Computed values

| Compound | Symmetry | System | Method | Remark | Substitution energy E_sub [eV] |
|---|---|---|---|---|---|
| cubic MoFe4Pt | F-43m, cubic | Pb_Mo, 1 out of 4 | AM05 | doubtful: it includes the strain energy of another functional's geometry | 2.3 |
| tetragonal zirconium monosulfide (ZrS) | P4/nmm, tetragonal | Br_S, 1 out of 16 | TM | doubtful: it includes the strain energy of another functional's geometry | 2.1 |
| HfTi2SiO8 | Cmm2 | V substituting for Ti (site 2 of 2), 1 in 4 | PBEsol | - | 2.3 |
| orthorhombic In2GaP3 | Pmn21, orthorhombic | Ge_Ga, 1 out of 4 | r²SCAN | doubtful | 1.6 |
| NbAu2 | Cmcm | Cu substituting for Au, 1 in 24 | r²SCAN | - | 0.4 |
| rock-salt scandium monoselenide | Fm-3m, cubic | I_Se, 1 out of 16 | r²SCAN | - | 2.6 |
| Na5CuO2Te | P4/mmm | As substituting for Te, 1 in 4 | r²SCAN | - | 2.5 |
| delafossite YCuO2 | R-3m, rhombohedral | Pb_Y, 1 out of 7 | PBEsol | - | 7.0 |
| GaAl2PSb2 | P3m1 | Zn substituting for Al (next to 4 Sb), 1 in 18 | BLYP | doubtful: it includes the strain energy of another functional's geometry | 0.9 |
| AgIn5S4Se4 | P-42m | P substituting for Se, 1 in 8 | r²SCAN | - | 1.7 |
| orthorhombic Y2Au | Pnma, orthorhombic | Cd_Au, 1 out of 8 | PBEsol | - | 1.3 |
| rock-salt indium monoselenide | - | Na_In, 1 out of 16 | OFR2 | doubtful: it includes the strain energy of another functional's geometry | -1.5 |
| cubic Rh7Sn | Fm-3m, cubic | Si_Sn, 1 out of 4 | r²SCAN | - | -0.7 |
| monoclinic NbTi5C6 | P2/m, monoclinic | N_C (site 2 of 4), 1 out of 24 | WC | doubtful: it includes the strain energy of another functional's geometry | -2.5 |
| orthorhombic copper germanium selenide | - | Te_Se (next to 2 Cu and 2 Ge), 1 out of 15 | HSE06 | - | 0.3 |
| tetragonal SrPt2ZnIn | I-4m2, tetragonal | Cu_Zn, 1 out of 5 | PBEsol | - | 0.6 |
| hexagonal ZrCo3Si2 | P6/mmm, hexagonal | Ge_Si, 1 out of 12 | r²SCAN | - | 1.0 |
| monoclinic YCuAs2 | C2/m, monoclinic | Sb_As (4-fold site), 1 out of 16 | MS1 | doubtful: it includes the strain energy of another functional's geometry | 0.8 |
| Sc3RuCo2Sn3 | P-62m | As substituting for Sn, 1 in 9 | PET-OMat-S (machine-learned potential) | - | -0.6 |
| monoclinic Cu2B2SSe3 | C2, monoclinic | As_S, 1 out of 4 | HSE06 | doubtful: it includes the strain energy of another functional's geometry | 1.6 |
| AgCuHgSiSe4 | I-4 | Cd substituting for Hg, 1 in 4 | r²SCAN | - | -1.0 |
| trigonal Sc3GaCN | P-3m1, trigonal | Hf_Sc (next to 3 C), 1 out of 18 | HSE06 | - | -1.4 |
| Mo4S2Se5Te | Pm | Nb substituting for Mo (next to 2 S, 3 Se and 1 Te), 1 in 16 | HSE06+D3(BJ) | doubtful: it includes the strain energy of another functional's geometry | -0.6 |
| triclinic MgGa2Se2Te2 | P1, triclinic | Ca_Mg, 1 out of 5 | r²SCAN | - | -1.0 |